Computed values

## K2LiInBi2 (space group Ibam)
r2SCAN+rVV10 shifted to the HSE06 gap results
refractive index at 589 nm (along a): 3.29
refractive index at 589 nm (along b): 3.63
refractive index at 589 nm (along c): 3.56

## As2BFeO6 (space group C2/c)
r2SCAN+U+rVV10 shifted to the HSE06 gap results
refractive index at 589 nm (perpendicular to the bc plane): 1.91
refractive index at 589 nm (along b): 2.05
refractive index at 589 nm (along c): 2.13

## CeNaS4Si (space group P21/m)
r2SCAN shifted to the HSE06 gap results
refractive index at 589 nm (perpendicular to the ab plane): 2.04
refractive index at 589 nm (along b): 2.07
refractive index at 589 nm (at 3° from a): 2.11

## GaO6TaV (space group P42nm)
r2SCAN+U shifted to the HSE06 gap results
refractive index at 589 nm (across c): 2.32
refractive index at 589 nm (along c): 2.36

## BaO6PV (space group P21/c)
r2SCAN shifted to the HSE06 gap results
refractive index at 589 nm (at 43° from c): 1.87
refractive index at 589 nm (at 42° from a): 1.96
refractive index at 589 nm (along b): 2.00

## strontium sulphate (space group P21/c)
r2SCAN shifted to the HSE06 gap results
refractive index at 589 nm (along b): 1.63
refractive index at 589 nm (perpendicular to the ab plane): 1.64
refractive index at 589 nm (along a): 1.66
experimental value: SrSO4 (orthorhombic): refractive index 1.622 (single value listed)

## Cs3F7Nb (space group Cm)
r2SCAN shifted to the HSE06 gap results
refractive index at 589 nm (at 7° from a): 1.51
refractive index at 589 nm (along b): 1.51
refractive index at 589 nm (nearly perpendicular to the ab plane): 1.52

## Cl6InNaU (space group P-31c)
r2SCAN+U shifted to the HSE06 gap results
refractive index at 589 nm (across c): 1.81
refractive index at 589 nm (along c): 1.82

## FrMnCmSe3 (space group Cmcm)
r2SCAN+rVV10 shifted to the HSE06 gap results
refractive index at 589 nm (along a): 2.49
refractive index at 589 nm (along b): 2.28
refractive index at 589 nm (along c): 2.52

## BaS6Sn2Zn (space group C2/c)
r2SCAN+rVV10 shifted to the HSE06 gap results
refractive index at 589 nm (at 14° from c): 2.55
refractive index at 589 nm (along b): 2.58
refractive index at 589 nm (at 12° from a): 2.75

## GaKPo2 (space group I4/mcm)
r2SCAN+rVV10 shifted to the HSE06 gap results
refractive index at 589 nm (across c): 3.90
refractive index at 589 nm (along c): 4.33

## Ca2InAlS5 (space group Cmc21)
r2SCAN shifted to the HSE06 gap results
refractive index at 589 nm (along a): 2.47
refractive index at 589 nm (along b): 2.46
refractive index at 589 nm (along c): 2.48